Simulation summary

formula	symmetry	case	theory	remark	result
additional silver atom in the amorphous ZrSiO₄ matrix	-	midgap Fermi level	DD-PBE0 on r2SCAN geometries	not checked against measurements; a learned potential made the glass	most stable charge state 1 e
isolated Ni atom dissolved in a-SiO₂ (OH:Si = 1:6)	-	midgap Fermi level	r2SCAN+rVV10 on r2SCAN geometries	not checked against measurements; the glass is a bond-switching model	most stable charge state 1 e
AlN	P63mc	interstitial Mg at the threading screw (c-type) dislocation, Burgers vector [0001], line along [0001], lowest core structure found, one defect per 10.0 Å of line	HSE06 on r2SCAN geometries	not checked against measurements	stable q (core site, EF − EV = Eg/2) 0.00 e; most stable charge state in the bulk with the Fermi level at mid-gap 2 e; (+1/0) transition level above the bulk valence band maximum for the defect at the dislocation core 2.26 eV; (0/-1) transition level above the bulk valence band maximum for the defect at the dislocation core 3.61 eV; charge transition level ε(+2/0) in the bulk, relative to the VBM 4.67 eV; charge transition level ε(0/-1) in the bulk, relative to the VBM 5.36 eV
InP	F-43m	interstitial Li at the In core of the 90° Shockley partial, Burgers vector 1/6⟨112⟩, line along ⟨110⟩, glide plane (111), core structure: glide set, with the double-period reconstruction, one defect per 16.7 Å of line	HSE06 on r2SCAN geometries	not checked against measurements	stable q (core site, EF 64% of the way from VBM to CBM) 1 e; thermodynamically stable defect charge state in bulk, EF at 64% of the band gap above the VBM 1 e
additional molybdenum atom in the amorphous Na₂Si₂O₅ matrix	-	midgap Fermi level	DD-PBE0 on r2SCAN geometries	not checked against measurements; a learned potential made the glass; a higher charge may be more stable	most stable charge state 2 e
additional titanium atom in the amorphous HfAl₂O₅ matrix	-	midgap Fermi level	HSE06 on r2SCAN geometries	not checked against measurements; a learned potential made the glass	most stable charge state 4 e
additional magnesium atom in the amorphous ZrO₂ matrix	-	midgap Fermi level	r2SCAN+rVV10 on r2SCAN geometries	not checked against measurements; a learned potential made the glass	most stable charge state 2 e
an extra Au atom in amorphous Si3N4	-	Fermi level at mid-gap	HSE06 on r2SCAN geometries	not checked against measurements; a learned potential made the glass; no lower charge was tried; the guest binds to a flaw of the glass in some cells	most stable charge state 1 e